According to DFT-r2SCAN, W at the (11-24)[1-100] symmetric tilt grain boundary in hcp Ru (boundary loaded with 1.55 solute atoms per nm²) (remark: this method missed its lab check) has a segregation energy from its most stable site in bulk Ru (negative if bound) (most stable site) of -0.10 eV.